{"formula": "hexagonal TiSe2", "sg": "P63/mmc, no. 194", "case": "2D sheet, 2L", "xc": "r²SCAN+D3(BJ)", "cleavage energy [J/m2]": 0.44}
{"formula": "monoclinic Sc6Zn6Sn2Si", "sg": "C2/m, no. 12", "xc": "LDA", "density of states N(E) averaged over approximately EF ± 0.4 eV [states/eV per atom]": 0.699, "mixing energy relative to Sc2Zn2Sn and Sc2Zn2Si in the Cmmm structure [meV atom⁻¹]": 11.95}
{"formula": "orthorhombic CaRhSn2", "sg": "Cmcm, no. 63", "case": "(001) face, film thickness 3.7 Å", "xc": "PBEsol", "work function Φ [eV]": 4.26}
{"formula": "monoclinic InAlSe2", "sg": "C2/c, no. 15", "case": "(001) face, film thickness 17.2 Å", "xc": "PBEsol", "CBM depth below vacuum [eV]": 4.19}
{"formula": "hexagonal Zr5Pb3P", "sg": "P63/mcm, no. 193", "case": "neutral zirconium vacancy (VZr) (8-fold site), supercell size: 36 atoms, reference: pure elements", "xc": "MACE-MPA-0 (machine-learned potential)", "formation energy [eV]": 1.44}
{"formula": "tetragonal MoCuAl4", "sg": "I4/mmm, no. 139", "case": "aluminum-site indium (InAl), site fraction 1/16", "xc": "HISS", "density of states N(E) averaged over approximately EF ± 0.4 eV [states/eV per atom]": 0.138}
{"formula": "tetragonal Zr3Fe2Cu", "sg": "P4/mmm, no. 123", "case": "(110) face, film thickness 8.8 Å", "xc": "r²SCAN+rVV10", "density of states N(E) averaged over approximately EF ± 0.2 eV [states/eV per atom]": 0.763}
{"formula": "monoclinic In5GaAs2Sb4", "sg": "C2, no. 5", "case": "(100) face, film thickness 20.1 Å", "xc": "r2SCAN", "VBM depth below vacuum [eV]": 4.72}
{"formula": "monoclinic In3AlSb4", "sg": "Cm, no. 8", "case": "antimony-site bismuth (BiSb) (site 6 of 8), site fraction 1/16", "xc": "PBEsol", "remark": "doubtful: it relaxed to a cell whose proportions differ from the given one's by over 8%", "substitutional energy [eV]": 0.33}
{"formula": "monoclinic Sr2ZnGeN", "sg": "P21/m, no. 11", "case": "(010) face, film thickness 5.6 Å", "xc": "PET-OMat-S (machine-learned potential)", "surface formation energy [J/m2]": 0.79}
{"formula": "trigonal YSiTe3", "sg": "P-31m, no. 162", "case": "2D sheet, 1 ML", "xc": "optB88-vdW", "CBM effective mass [m_0]": 0.41}
{"formula": "SrAu2Ga2Sn", "case": "(11-20) thin film, ~9 Å thick", "xc": "PBEsol", "work function Φ [eV]": 3.84}
{"formula": "MoRu2", "sg": "P63/mmc", "case": "(0001) surface, 6.5 Å film", "xc": "HSE06", "computed band gap Eg [eV]": 0.00}
{"formula": "D022 VPt3", "sg": "I4/mmm", "case": "(100) surface, 5.8 Å film", "xc": "vdW-DF-cx", "remark": "doubtful: it includes the strain energy of another functional's geometry", "surface formation energy [J/m2]": 2.93}
{"formula": "monoclinic Ba8Au2AgP", "sg": "P2/m, no. 10", "case": "neutral interstitial nitrogen atom (N_i), supercell size: 24 atoms, reference: pure elements", "xc": "HSE06", "remark": "doubtful: it includes the strain energy of another functional's geometry", "formation energy [eV]": -0.38}
{"formula": "triclinic Ga4Al2PSb4As", "sg": "P1, no. 1", "xc": "r2SCAN", "formation energy [eV atom⁻¹]": -0.29}